DFT results

β-Al0.25In0.5Ga1.25O3/β-Al1.5In0.25Ga0.25O3 (substrate: β-Ga2O3(010)) by a dielectric-dependent hybrid with spin–orbit coupling (remark: this method failed a lab check: barrier for holes) -> hole barrier from the first layer into the second 0.298 eV
Al0.625Ga0.375N/In0.0625Ga0.9375N on Al0.625Ga0.375N(0001) by HSE06 with spin–orbit coupling (remark: this method failed a lab check: barrier for holes) -> hole barrier from the first layer into the second -0.640 eV
In0.125Ga0.875As0.625Sb0.375/Al0.5Ga0.5As0.375Sb0.625 (substrate: InP(001)) by HSE06 with spin–orbit coupling -> hole barrier from the first layer into the second 0.0600 eV, theoretical first layer's gap 0.596 eV
MgZnO (Mg content 12.5%)/CdZnO (Cd content 25%) (substrate: Mg0.1875Zn0.8125O(0001)) by HSE06 with spin–orbit coupling (remark: this method failed a lab check: barrier for holes) -> hole barrier from the first layer into the second -0.160 eV
ZnO/MgZnO (Mg content 37.5%) (substrate: ZnO(10−10)) by HSE06 with spin–orbit coupling (remark: this method failed a lab check: barrier for holes) -> hole barrier from the first layer into the second 0.351 eV
NaSbO3/BiAlO3 on LSAT(001) by a dielectric-dependent hybrid with spin–orbit coupling -> hole barrier from the first layer into the second -1.32 eV, theoretical first layer's gap 3.63 eV, theoretical second layer's gap 2.88 eV
ZnO/MgZnO (Mg content 31.25%) (substrate: ZnO(0001)) by HSE06 with spin–orbit coupling (remark: this method failed a lab check: barrier for holes) -> hole barrier from the first layer into the second 0.281 eV
β-Ga2O3/β-(Al0.75In0.25)2O3 (substrate: β-Ga2O3(001)) by a dielectric-dependent hybrid with spin–orbit coupling (remark: this method failed a lab check: barrier for holes) -> hole barrier from the first layer into the second 0.254 eV
In0.625Ga0.375As0.5625P0.4375/In0.5Al0.5As0.375P0.625 (substrate: In0.5Al0.5As0.375P0.625(001)) by HSE06 with spin–orbit coupling -> hole barrier from the first layer into the second 0.420 eV, theoretical first layer's gap 1.04 eV
CaSnO3/PbTiO3 (substrate: Sr0.5Pb0.5Sn0.5Ti0.5O3(001)) by a dielectric-dependent hybrid with spin–orbit coupling -> hole barrier from the first layer into the second -1.87 eV, theoretical first layer's gap 4.83 eV, theoretical second layer's gap 2.37 eV
β-Ga2O3/β-Al0.5In0.25Ga1.25O3 (substrate: β-Al0.5In0.25Ga1.25O3(010)) by a dielectric-dependent hybrid with spin–orbit coupling (remark: this method failed a lab check: barrier for holes) -> hole barrier from the first layer into the second -0.0924 eV
AlAsSb (Sb content 75%)/HgZnTe (Hg content 25%) (substrate: GaAs0.125Sb0.875(110)) by HSE06 with spin–orbit coupling -> hole barrier from the first layer into the second -0.00933 eV, theoretical first layer's gap 1.48 eV, theoretical second layer's gap 1.28 eV
NaSbO3/AgTa0.5Nb0.5O3 (substrate: LSAT(001)) by a dielectric-dependent hybrid with spin–orbit coupling -> hole barrier from the first layer into the second -1.75 eV, theoretical first layer's gap 3.63 eV, theoretical second layer's gap 2.50 eV
In0.25Al0.75As0.375P0.625/ZnSe0.75Te0.25 on GaAs(110) by HSE06 with spin–orbit coupling -> hole barrier from the first layer into the second -0.0705 eV, theoretical first layer's gap 2.01 eV, theoretical second layer's gap 1.95 eV
AlGaN (Al content 18.75%)/AlN (substrate: Al0.5625Ga0.4375N(10−10)) by HSE06 with spin–orbit coupling (remark: this method failed a lab check: barrier for holes) -> hole barrier from the first layer into the second 0.742 eV
LaGaO3/AgTa0.5Nb0.5O3 (substrate: GdScO3(001)) by a dielectric-dependent hybrid with spin–orbit coupling -> hole barrier from the first layer into the second -0.732 eV, theoretical first layer's gap 5.56 eV, theoretical second layer's gap 2.72 eV